Simulation summary

Crystal & System & Method & Remark & Result \\
\hline
bare W(110) surface & Cl atom (in Cl2Mo; bonded to Mo, and to W of the surface; one of 2 alike) of reacted MoCl5 (split into Cl2Mo (on W) and 3 × Cl (on W)), coverage 0.88 per nm² & RPBE ΔSCF on r2SCAN+rVV10 geometries & its lab check passed, but had no case like this; other products may be lower & Cl 2p3/2 core-level binding energy relative to E_F (calibrated against one experimental peak) 198.97 eV \\
unsupported (111) nanosheet comprising 5 cationic layers of orthorhombic Pca21-ZrO2 & polar axis c, with 4 × (O replaced by 2 F) on each face per 46 Å² cell & r2SCAN on r2SCAN+rVV10 geometries & not checked against measurements; includes the effect of the field from its faces' net charge & surface excess energy per unit area, averaged over the top and bottom surfaces and referenced to the crystal and free HF and H2O at 0 K -1.031 J m⁻²; E − E_ref (ref.: bulk monoclinic P21/c with isolated HF and H2O at 0 K) -244.6 meV per cation; E(products) − E(reactants) per O replaced by 2 F when the clean slab reacts with HF and liberates H2O -1.699 eV \\
Mo(PF3)3 on β-Mo2N(001) with both Mo and N atoms in the terminating layer & - & rev-vdW-DF2 & - & sum of net atomic Bader charges over the adsorbate -0.58 e; change in work function due to adsorption of one adsorbate per 1.62 nm² 0.96 eV; top harmonic vibrational frequency of the adsorbed species 833 cm⁻¹ \\
aqueous Si-N bond rupture in the Si(NHSiH3)(OSiH3)(OH)-NHSiH3 cluster model of Si oxynitride with HF and H3O⁺ as co-reactants & 3 further explicit waters, etchant at 1 mol/L, its parts already together, associative path & r2SCAN-D4/SMD//B3LYP-D4 & this method missed its lab check; no saddle was found, so a constrained structure stands in for it & Gibbs free energy change from the isolated reactants to transition state 3 (silicon–nitrogen bond scission) at 25 °C -5.5 kJ/mol \\
0.25 ML O(hcp)/Ru(0001)-(2×2) & Cl atom (bonded to Ru of the surface; one of 3 alike) of reacted InCl3 (split into In (on Ru) and 3 × Cl (on Ru)), coverage 0.99 per nm² & r2SCAN ΔSCF on r2SCAN+rVV10 geometries & its lab check passed, but had no case like this; other products may be lower & Cl 2p3/2 core-level binding energy relative to E_F (calibrated against one experimental peak) 197.25 eV \\
low-density a-InGaZnO4 (ρ = 5.24 g/cm³) & O atom (of a hydroxyl; neighbours Ga at 1.86 Å (which has 4 O), Zn at 1.92 Å (4 O); H at 0.982 Å; 0.98 Å from the defect) at interstitial H (charge +1; as a hydroxyl; nearest metals Ga at 2.4 Å, Zn at 2.4 Å, In at 3.1 Å, Ga at 3.3 Å and Ga at 3.3 Å) & LAK ΔSCF on r2SCAN geometries & a learned potential made the glass; without the cell's charged background, about 0.2 eV higher per unit of positive charge & O 1s BE shift vs. mean O BE of the defect-free film 1.70 eV \\
polar Pca2₁ Hf0.5Zr0.5O2 containing Be on 6.25% of cation sites together with compensating O-site vacancies on 3.12% of O sites & stress-free, one quasi-random Hf15Zr15Be2O62 cell, single domain, axis 1 the long one and 3 along the polarization as counted from fluorite & PBEsol & not checked against measurements & C44 69 GPa; C55 64 GPa; C66 89 GPa \\
amorphous HfO2 with 6.7 OH/nm² & reaction O-H* + HfCpCl3 → O-Hf(C5H5)Cl2* + HCl (HfCpCl3 = trichloro(cyclopentadienyl)hafnium) at a full inhibitor layer of bis(dimethylamino)dimethylsilane (bound by SiMe2(NMe2)2 + H* → SiC4H12N* + C2H7N; 1.7 per nm²), less one molecule per cell,, 1.19 nm² cell, gas at 10 Pa & transition-state theory on HSE06-D3(BJ)//r2SCAN+rVV10 & not checked against measurements; from a constrained structure, not a true saddle; one patch of a glass that a learned potential made; with estimated vibrations & log10[k(250 °C)/s⁻¹] for the adsorbed precursor state reacting 7.9 \\
ZrO2:Ge (P21/c monoclinic, Ge on 12.5% of cation sites) with the dopants filling neighbouring cation layers in turn, the layers normal to the b axis of the polar phase & stress-free, Zr28Ge4O64 cell & PBEsol & - & one third of the trace of the static dielectric tensor at fixed strain 19.8; lowest principal clamped static permittivity ε^S 17.2; middle principal static relative permittivity at fixed strain 20.4; largest eigenvalue of the static dielectric tensor at fixed strain 21.9 \\
F⁻ formation from gaseous SeO2F by electron-induced ion-pair dissociation, leaving SeO2⁺ & - & ωB97M-V//ωB97X-D3(BJ) & not checked against measurements & minimum energy thermochemically required for the reaction at 0 K 10.04 eV \\
BH2Cl(ads) on Mo(110) & - & optB88-vdW//rev-vdW-DF2 & the same calculation in rev-vdW-DF2 missed its lab check on binding energies & G_ads (harmonic), 10 Pa, 200 °C -1.32 eV; G_ads (harmonic), 10 Pa, 300 °C -1.06 eV; G_ads (harmonic), 10 Pa, 400 °C -0.80 eV \\
amorphous In-Ga-Zn-O (In:Ga:Zn = 1:2:1) & In atom (bonded to 5 O; 3.01 Å from the defect) at an O vacancy holding two H (charge 0; as two H on metals; the missing O was bonded to 1 Ga and 3 Zn; nearest metals Zn at 1.7 Å, Zn at 1.9 Å, Zn at 1.9 Å, Ga at 2.4 Å and In at 3.5 Å) & r²SCAN & such values missed their lab check, which had only other elements; a learned potential made the glass; includes a lasting rearrangement of the glass & ¹¹⁵In NMR quadrupolar coupling parameter C_Q -290 MHz; quadrupolar asymmetry 0.73 \\